Calculations on a sheet of WMoO₆ (in-plane strain: +1.5%, biaxial) with PBE yield a total energy per atom referenced to zero strain of 3.795 meV atom⁻¹ and an avg. in-plane σ2D (tension > 0) of 2.378 N/m.
Calculations on MnFe₃N in P4/mmm with SevenNet-l3i5 (machine-learned potential) yield an enthalpy of formation of -0.09 eV atom⁻¹.
With rigid-ion Morse (force field), we obtain for BaCaTi2O6 in Pm (at 8 GPa) (remark: doubtful) a volume of 11.6 Å³ per atom.
With LDA, we obtain for CuFeI₄ in Cm (remark: doubtful) a volume of 27.5 Å³ per atom.
Calculations on K₆ZnTe₄ in P6₃mc with GLLB-SC yield a reciprocal of the direction-averaged inverse hole effective mass of 1.132 m0.
With PBE, we obtain for Cs₂TaNbO₆ in Pmm2 a frequency of the lowest Γ-point optical mode (negative values denote imaginary frequencies) of 55.64 1/cm, a ⟨ε∞⟩ of 3.994 and a direction-averaged n(0) of 1.998.
With PBE+D3(BJ), we obtain for HfVSe4 in P-3m1 (+2% biaxial strain in the (0001) plane, other dimensions held) an electronic density of states near the Fermi level (within about 0.4 eV) of 0.478 states/eV per atom, a DOS spin polarization near EF of 67.97 %, a maximum local spin moment of 1.291 μB, a total energy per atom referenced to zero strain of 6.530 meV atom⁻¹ and an avg. in-plane stress (+ = tension) of 2.368 GPa.
With PBEsol, we obtain for In6GaP7 in R3m a volume of 24.6 Å³ per atom.
With PBE, we obtain for sulfur (S) in Pm-3m (+1.5% [111] uniaxial strain, lateral dimensions fixed) an average distance from each atom to its closest neighbor of 2.590 Å, a minimum first-shell coordination distance d_min of S of 2.590 Å and a largest S–ligand distance in the first coordination shell of 2.590 Å.
With TPSS, we obtain for NaBaHfBiO6 in F-43m (remark: doubtful: it includes the strain energy of another functional's geometry) an enthalpy of formation of -2.28 eV atom⁻¹.
With SevenNet-0 (machine-learned potential), we obtain for K₂TaSbO₆ in P4/mmm (under an applied pressure of 10 GPa) a volume of 12.4 Å³ per atom.
Calculations on LiAsCr4O8 in I-4m2 (-1% biaxial strain in the (001) plane) with PBEsol yield a net magnetic moment μ of 0.00 Bohr magnetons per atom.
Calculations on a sheet of cobalt(II) chloride (CoCl₂) (in-plane strain: +3.6%, biaxial) with r2SCAN yield a maximum local spin moment of 2.626 μB, a total energy per atom referenced to zero strain of 16.60 meV atom⁻¹ and an avg. in-plane σ2D (tension > 0) of 1.899 N/m.
With LDA, we obtain for Cu₂InAlO₄ in C2/m (under uniaxial strain of -0.8% in the [010] direction) a total energy per atom referenced to zero strain of 0.490 meV atom⁻¹ and a uniaxial stress σ (positive in tension) of -1.495 GPa.
With SevenNet-0 (machine-learned potential), we obtain for copper gallium oxide (CuGaO₂) in R3m an isotropic shear modulus μ (Hill approximation) of 21.35 GPa, an isotropic Young's modulus in the Voigt–Reuss–Hill (VRH) scheme of 60.00 GPa, an elastic modulus C11 of 150.9 GPa, an elastic modulus C12 of 106.0 GPa, an elastic modulus C13 of 77.77 GPa and an elastic modulus C33 of 134.5 GPa.
With PBE+U, we obtain for Eu2CoIn8 in P4/mmm a net magnetic moment μ of 0.00 Bohr magnetons per atom.